Computed values

gas-phase DEA pathway from ZrCl(NH$_{2}$)$_{2}$ to the fragment anion NH$_{2}$⁻ and its neutral counterpart ZrCl(NH$_{2}$)
functional: ωB97M-V//ωB97X-D3(BJ)
remark: not checked against measurements; a ground state's spin is unsure
0 K thermochemical threshold energy: 3.92 eV

gas-phase DEA reaction CHI$_{2}$ + e⁻ → CHI + I⁻
functional: CCSD(T)//ωB97X-D3(BJ)
remark: not checked against measurements; a ground state's spin is unsure; spin-contaminated
0 K thermochemical threshold energy: -0.51 eV

gas-phase dissociative ionization e⁻ + ZnEt(NMe2) → ZnEt + NMe2⁺ + 2 e⁻
functional: CCSD(T)//ωB97X-D3(BJ)
remark: not checked against measurements; a ground state's spin is unsure; the ion is taken intact, though it has a lower isomer
0 K thermochemical threshold energy: 12.07 eV

gas-phase dissociative ionization e⁻ + InMe(dmp) → InMe⁺ + dmp + 2 e⁻, dmp: 3-dimethylaminopropyl
functional: PBE0-D3(BJ)//ωB97X-D3(BJ)
remark: not checked against measurements
0 K thermochemical threshold energy: 8.78 eV

reaction TiHCl$_{3}$(g) + e⁻ → TiCl$_{3}$⁻(g) + H(g)
functional: r2SCAN-D4//ωB97X-D3(BJ)
remark: not checked against measurements
0 K thermochemical threshold energy: 0.43 eV

gas-phase electron-impact dissociative ionization e + VOCl → VO⁺ + Cl + 2e
functional: PBE0-D3(BJ)//ωB97X-D3(BJ)
remark: not checked against measurements
0 K thermochemical threshold energy: 11.75 eV

gas-phase ion-pair formation e⁻ + Zr(OMe)4(OH2) → Zr(OMe)3(OH2)⁺ + OCH3⁻ + e⁻
functional: r2SCAN-D4//ωB97X-D3(BJ)
remark: not checked against measurements
0 K thermochemical threshold energy: 7.83 eV

gas-phase dissociative ionization e⁻ + 1-C4H8 → C2H5⁺ + C2H3 + 2 e⁻, parent molecule: 1-butene
functional: PBE0-D3(BJ)//ωB97X-D3(BJ)
0 K thermochemical threshold energy: 12.29 eV

gas-phase DEA reaction InFCl + e⁻ → InCl + F⁻
functional: r2SCAN-D4//ωB97X-D3(BJ)
remark: not checked against measurements
0 K thermochemical threshold energy: -0.40 eV

the gas-phase dissociative electron attachment e⁻ + Ru(chd)(CO)3 → Ru(chd)(CO)2⁻ + CO, chd: 1,3-cyclohexadiene
functional: PBE0-D3(BJ)//ωB97X-D3(BJ)
remark: not checked against measurements
0 K thermochemical threshold energy: 0.59 eV

reaction MnO(OH)$_{2}$(g) + e⁻ → Mn(OH)$_{2}$⁺(g) + O⁻(g) + e⁻
functional: CCSD(T)//ωB97X-D3(BJ)
remark: not checked against measurements; some of this molecule's thresholds have a large triples correction; spin-contaminated
0 K thermochemical threshold energy: 11.09 eV

gas-phase dissociative electron attachment e⁻ + allyl → CH2=C=CH2 + H⁻, parent molecule: allyl radical
functional: PBE0-D3(BJ)//ωB97X-D3(BJ)
remark: not checked against measurements
0 K thermochemical threshold energy: 1.90 eV

the gas-phase ion-pair formation e⁻ + SiCl2Br → SiCl2⁺ + Br⁻ + e⁻
functional: ωB97M-V//ωB97X-D3(BJ)
remark: not checked against measurements
0 K thermochemical threshold energy: 8.33 eV

the gas-phase dissociative ionization e⁻ + HfMeF3 → HfMeF2 + F⁺ + 2 e⁻
functional: CCSD(T)//ωB97X-D3(BJ)
remark: not checked against measurements
0 K thermochemical threshold energy: 24.47 eV

the gas-phase dissociative electron attachment e⁻ + GaMe(AsH3) → Ga(AsH3)⁻ + CH3
functional: B2GP-PLYP-D3(BJ)//ωB97X-D3(BJ)
remark: not checked against measurements
0 K thermochemical threshold energy: 2.22 eV

gas-phase reaction e + SF$_{4}$Cl → SF$_{4}$ + Cl⁺ + 2e
functional: CCSD(T)//ωB97X-D3(BJ)
remark: not checked against measurements
0 K thermochemical threshold energy: 13.01 eV

gas-phase DEA reaction Sn(GeH$_{3}$)Cl$_{3}$ + e⁻ → Sn(GeH$_{3}$)Cl$_{2}$ + Cl⁻
functional: r2SCAN-D4//ωB97X-D3(BJ)
remark: not checked against measurements
0 K thermochemical threshold energy: 0.04 eV

the gas-phase dissociative electron attachment e⁻ + GeCl(OMe) → GeCl + OCH3⁻
functional: ωB97M-V//ωB97X-D3(BJ)
remark: not checked against measurements
0 K thermochemical threshold energy: 2.41 eV

the gas-phase dissociative ionization e⁻ + Mo(CO)(NH3) → Mo(NH3)⁺ + CO + 2 e⁻
functional: PBE0-D3(BJ)//ωB97X-D3(BJ)
remark: not checked against measurements
0 K thermochemical threshold energy: 6.92 eV

the gas-phase dissociative electron attachment e⁻ + SiEt(NMe2)2 → SiEt(NMe2) + NMe2⁻
functional: ωB97M-V//ωB97X-D3(BJ)
remark: not checked against measurements
0 K thermochemical threshold energy: 1.67 eV

gas-phase reaction e + TiH$_{2}$Cl$_{2}$ → TiH$_{2}$Cl + Cl⁺ + 2e
functional: B2GP-PLYP-D3(BJ)//ωB97X-D3(BJ)
remark: not checked against measurements
0 K thermochemical threshold energy: 17.31 eV

the gas-phase dissociative electron attachment e⁻ + Si(GeH3)(OMe)3 → Si(OMe)3 + GeH3⁻
functional: PBE0-D3(BJ)//ωB97X-D3(BJ)
remark: not checked against measurements
0 K thermochemical threshold energy: 1.64 eV

gas-phase DEA pathway from Co(CO)$_{2}$(NO)(N$_{2}$) to the fragment anion NO⁻ and its neutral counterpart Co(CO)$_{2}$(N$_{2}$)
functional: PBE0-D3(BJ)//ωB97X-D3(BJ)
remark: not checked against measurements
0 K thermochemical threshold energy: 1.60 eV

reaction FeI(CO)$_{2}$(g) + e⁻ → Fe(CO)$_{2}$⁻(g) + I(g)
functional: B2GP-PLYP-D3(BJ)//ωB97X-D3(BJ)
remark: not checked against measurements; a ground state's spin is unsure
0 K thermochemical threshold energy: 2.29 eV

ionizing electron–Mo(NH$_{2}$)$_{3}$ collision producing Mo(NH$_{2}$)$_{2}$ + NH$_{2}$⁺ + 2e in the gas phase
functional: ωB97M-V//ωB97X-D3(BJ)
remark: not checked against measurements
0 K thermochemical threshold energy: 14.71 eV

the gas-phase dissociative electron attachment e⁻ + TeMe(CF3) → TeMe + CF3⁻
functional: PBE0-D3(BJ)//ωB97X-D3(BJ)
remark: not checked against measurements
0 K thermochemical threshold energy: 0.65 eV

gas-phase electron-impact dissociative ionization e + PH$_{2}$F → PHF⁺ + H + 2e
functional: CCSD(T)//ωB97X-D3(BJ)
remark: not checked against measurements
0 K thermochemical threshold energy: 12.64 eV

ionizing electron–Ru(CO)$_{3}$(OH$_{2}$) collision producing Ru(CO)$_{2}$(OH$_{2}$) + CO⁺ + 2e in the gas phase
functional: ωB97M-V//ωB97X-D3(BJ)
remark: not checked against measurements
0 K thermochemical threshold energy: 15.66 eV

gas-phase dissociative ionization e⁻ + InMe2(OtBu) → InMe2⁺ + OtBu + 2 e⁻
functional: ωB97M-V//ωB97X-D3(BJ)
remark: not checked against measurements
0 K thermochemical threshold energy: 9.30 eV

gas-phase DEA reaction OsH$_{3}$ + e⁻ → OsH$_{2}$ + H⁻
functional: B2GP-PLYP-D3(BJ)//ωB97X-D3(BJ)
remark: not checked against measurements
0 K thermochemical threshold energy: 2.42 eV

reaction RuOF$_{2}$(g) + e⁻ → RuOF⁻(g) + F(g)
functional: r2SCAN-D4//ωB97X-D3(BJ)
remark: not checked against measurements; a ground state's spin is unsure
0 K thermochemical threshold energy: 2.39 eV

gas-phase dissociative ionization e⁻ + TaMeCl4 → TaCl4⁺ + CH3 + 2 e⁻
functional: r2SCAN-D4//ωB97X-D3(BJ)
remark: not checked against measurements
0 K thermochemical threshold energy: 9.28 eV